{"compound": "amorphous Al2O3 surface bearing 7.2 OH groups per nm²", "system": "reaction O-H* + Si3H8 → O-SiH(SiH3)2* + H2, 1.11 nm² cell", "method": "rev-vdW-DF2//r2SCAN+rVV10", "remark": "r2SCAN+rVV10 missed its lab check on barriers; a higher saddle may lie on the way; an unconfirmed saddle; one patch of a glass that a learned potential made; other bonds change too; the slab has a lower form", "transition-state energy referenced to the reactants at infinite separation [eV]": 0.43}
{"compound": "W (110), bare", "system": "WF6 adsorbed on a full inhibitor layer of acetic acid (bound by AcOH → C2H3O2* + ½ H2; 7.4 per nm²), less one molecule per cell,, 1.48 nm² cell, gas at 10 Pa", "method": "transition-state theory on rev-vdW-DF2//r2SCAN+rVV10", "remark": "not checked against measurements; the adsorbed precursor is ionized, so this holds only at about one per cell; with estimated vibrations", "log10 of the equilibrium fractional coverage by the intact molecule at 400 °C, ignoring reactions": -5.1}
{"compound": "OH/H-terminated Si0.5Ge0.5(100) (Si-OH and Ge-H on every dimer, alternating from side to side along the row)", "system": "reaction O-[C3H9Si]* + MoCl5 → O-MoCl4* + [C3H9Si]Cl at a full inhibitor layer of (dimethylamino)trimethylsilane (bound by SiMe3(NMe2) + H* → SiC3H9* + C2H7N; 3.3 per nm²), 1.22 nm² cell", "method": "r2SCAN+rVV10", "remark": "not checked against measurements; one random arrangement of the alloy", "overall reaction energy, separated reactants to separated products [eV]": -0.68}
{"compound": "Mo (110), bare", "system": "MoCl5 adsorbed on a full inhibitor layer of FC6H4NH2 (bound by FC6H4NH2 → C6H5NF* + ½ H2; 2.6 per nm²), less one molecule per cell,, 1.54 nm² cell", "method": "transition-state theory on optB88-vdW//r2SCAN+rVV10", "remark": "not checked against measurements; its electronic state is in doubt; with estimated vibrations", "activation energy for molecular desorption from the Arrhenius equation at 400 °C [eV]": 4.48, "log10(k_des/s⁻¹) for molecular desorption at 250 °C": -25.1, "log10(k_des/s⁻¹) for molecular desorption at 400 °C": -15.5, "log10(k_des/s⁻¹) for molecular desorption at 550 °C": -9.4}
{"compound": "Ru (0001), bare", "system": "reaction C5H9O2* + H2 → tBuCOOH + H* at a full inhibitor layer of pivalic acid (bound by tBuCOOH → C5H9O2* + ½ H2; 3.8 per nm²), 1.57 nm² cell", "method": "r2SCAN+rVV10", "H–O separation at the saddle point for the bond that forms [Å]": 1.26, "interatomic H–H distance at the TS for a bond that breaks [Å]": 1.09, "shorter of the two scissile oxygen–ruthenium bond distances at the transition state [Å]": 2.12, "oxygen–ruthenium distance in the transition state for the longer of the two such bonds broken in the reaction [Å]": 2.61, "lower bound on the magnitude of the imaginary vibrational frequency at the transition state [1/cm]": 1078, "zero-point energy of the transition state less that of the separated reactants [eV]": 0.04}
{"compound": "amorphous HfO2 surface bearing 6.7 OH groups per nm²", "system": "reaction OctPO3H2* → OctPO3H2 at a full inhibitor layer of octylphosphonic acid (bound by OctPO3H2 + OH* → PC8H17O3* + H* + H2O; 5.0 per nm²), 1.19 nm² cell", "method": "transition-state theory on r2SCAN+rVV10", "remark": "this method missed its lab check on layers' densities and losses; from a constrained structure, not a true saddle; one patch of a glass that a learned potential made; with estimated vibrations", "E_a(forward, 250 °C) in the Arrhenius rate law [eV]": 0.52, "log10 A_fwd (pre-exponential in s⁻¹, T = 250 °C)": 13.5, "log10 of the forward reaction rate constant in s⁻¹, T = 250 °C": 8.5}
{"compound": "bare Cu(111)", "system": "reaction Co(CO)3(NO) → O* + C3CoNO3*, 0.88 nm² cell, gas at 10 Pa", "method": "transition-state theory on optB88-vdW//r2SCAN+rVV10", "remark": "r2SCAN+rVV10 missed its lab check on sticking probabilities", "log10 of the rate constant from the adsorbed state in s⁻¹ at 250 °C": 6.5, "base-10 logarithm of the reverse rate coefficient in s⁻¹ at 250 °C": -0.4, "log10 of the forward turnover frequency in s⁻¹ at 250 °C, neglecting the reverse reaction": -2.8}
{"compound": "methylated a-SiO2 representing SiOCH, with surface densities of 2.8 nm⁻² for Si-CH3 and 1.4 nm⁻² for OH", "system": "bis(hexafluoroacetylacetonato)copper adsorbed on a full inhibitor layer of (dimethylamino)trimethylsilane (bound by SiMe3(NMe2) + H* → SiC3H9* + C2H7N; 0.7 per nm²), 1.45 nm² cell, gas at 10 Pa", "method": "transition-state theory on r2SCAN+rVV10", "remark": "not checked against measurements; crowded by its periodic images; one patch of a glass that a learned potential made; the slab may have a lower form; with estimated vibrations", "log10 of the equilibrium fractional coverage by the intact molecule at 250 °C, ignoring reactions": -5.7}
{"compound": "disordered RuO2 layer on Ru(0001), with 3.8 OH per nm² (a model of ruthenium's native oxide)", "system": "reaction O-H* + Zr(NMe2)4 → O-Zr(NMe2)3* + HNMe2 (Zr(NMe2)4 = tetrakis(dimethylamido)zirconium), 1.57 nm² cell, gas at 10 Pa", "method": "transition-state theory on optB88-vdW//r2SCAN+rVV10", "remark": "not checked against measurements; its electronic state is in doubt; one patch of a glass that a learned potential made", "−k_B d ln k_des/d(1/T) of the gaseous product at 250 °C [eV]": 1.26, "log10 of the desorption rate constant of the gaseous product in s⁻¹ at 250 °C": 5.8}
{"compound": "θ-TaN(0001), with a full layer of NH in the places of the next N", "system": "reaction N-H* + SiMe3(NMe2) → N-SiMe3* + HNMe2 (SiMe3(NMe2) = (dimethylamino)trimethylsilane), 0.89 nm² cell", "method": "optB88-vdW//r2SCAN+rVV10", "remark": "not checked against measurements; a structure isn't fully relaxed; its electronic state is in doubt", "reaction energy to the adsorbed products, relative to the separated reactants [eV]": -0.81, "overall reaction energy, separated reactants to separated products [eV]": -0.29, "desorption energy of the gaseous by-product [eV]": 0.52}
{"compound": "bare TiN(100) slab", "system": "bis(ethylcyclopentadienyl)ruthenium adsorbed on a full inhibitor layer of 1,2-ethanedithiol (bound by ethanedithiol → C2H5S2* + ½ H2; 3.4 per nm²), less one molecule per cell,, 1.78 nm² cell", "method": "r2SCAN+rVV10", "remark": "not checked against measurements; the reference layer relaxed to a lower form", "molecular adsorption energy (negative if bound) [eV]": -1.25}
{"compound": "OH-covered wurtzite CoO(0001) (5.7 bridging OH/nm²) as a model for the native oxide on Co", "system": "reaction [C4H9O3P]* + HfCl4 → Cl* + [C4H9O3P]HfCl3* at a full inhibitor layer of butylphosphonic acid (bound by BuPO3H2 → PC4H10O3* + H*; 2.8 per nm²), less one molecule per cell,, 1.40 nm² cell, gas at 10 Pa", "method": "transition-state theory on optB88-vdW//r2SCAN+rVV10", "remark": "not checked against measurements; from a constrained structure, not a true saddle; the product can fall back, so it assumes a further step that takes 1 s; this method nearly closes the oxide's gap; with estimated vibrations", "lg(r_net / s⁻¹) per site, competing pathways excluded, T = 150 °C": -9.0, "lg(r_net / s⁻¹) per site, competing pathways excluded, T = 250 °C": -7.1, "lg(r_net / s⁻¹) per site, competing pathways excluded, T = 350 °C": -5.8}
{"compound": "amorphous TiO2 with 4.1 OH per nm²", "system": "reaction Ru(acac)2(CO)2 → RuC12H14O6* (in which its C bonds to the surface's O; Ru(acac)2(CO)2 = bis(acetylacetonato)dicarbonylruthenium), 1.46 nm² cell", "method": "ωB97M-V//r2SCAN+rVV10", "remark": "r2SCAN+rVV10 missed its lab check on barriers; a lower, reacted state exists; one patch of a glass that a learned potential made", "activation energy from the adsorbed state [eV]": 1.40}
{"compound": "bare TiC(100) slab", "system": "reaction [C4H9S]* + Hf(NMe2)4 → NMe2* + [C4H9S]Hf(NMe2)3 (Hf(NMe2)4 = tetrakis(dimethylamido)hafnium) at a full inhibitor layer of butanethiol (bound by BuSH → C4H9S* + H*; 2.5 per nm²), less one molecule per cell,, 1.21 nm² cell", "method": "optB88-vdW//r2SCAN+rVV10", "remark": "not checked against measurements", "reaction energy to the adsorbed products, relative to the separated reactants [eV]": -0.86}
{"compound": "Co (0001), bare", "system": "reaction C4H10O3P* → C4H10O2P* + O* at a full inhibitor layer of butylphosphonic acid (bound by BuPO3H2 → PC4H10O3* + ½ H2; 5.4 per nm²), 1.47 nm² cell", "method": "r2SCAN+rVV10", "remark": "this method missed its lab check on layers' densities and losses", "ΔE‡ [eV]": 1.66}
{"compound": "amorphous MoO3 with 4.1 OH per nm² (a model of molybdenum's native oxide)", "system": "reaction O-H* + Ru(cymene)(chd) → O-Ru(chd)(cymene·H)* (Ru(cymene)(chd) = (1,3-cyclohexadiene)(p-cymene)ruthenium), 1.46 nm² cell, gas at 10 Pa", "method": "transition-state theory on rev-vdW-DF2//r2SCAN+rVV10", "remark": "this method missed its lab check on sticking probabilities; a lower path may exist; a spin crossing wasn't calculated; a structure isn't fully relaxed; its electronic state is in doubt; one patch of a glass that a learned potential made; with estimated vibrations", "log10 of the rate constant from the adsorbed state in s⁻¹ at 250 °C": -3.3}